* K4ZnCdPbSn [Cm]: PET-OMAD-S (machine-learned potential) cell volume per atom 35.9 Å³/atom
* Zr4NbPd3, film, in (110) orientation,, thickness ≈ 7 Å, Pt substituted for the outermost Pd: DFT (PBEsol) mean nearest-neighbour distance 2.793 Å, geometric thickness (center to center of the outermost atoms) 4.911 Å, substituent–host nearest-neighbor distance in the film 2.705 Å
* VSb2Se4 [C2/m, no. 12], Vac_{Sb}⁰ center (site 1 of 2), 28 atoms per supercell: rVV10 (remark: doubtful: it relaxed to a cell whose proportions differ from the given one's by over 8%) near-Fermi-level density of states (DOS, window half-width ≈ 0.4 eV) 0.443 states/eV per atom, degree of spin polarisation around E_F 95.46 %, net spin magnetisation per cell 9 μ_B, largest local magnetic moment (spin contribution) 2.333 μ_B
* Y4PtZn2Al [R-3m, no. 166], (11-20) surface plane, 7.5 Å thick layer: r2SCAN meta-GGA work function 3.63 eV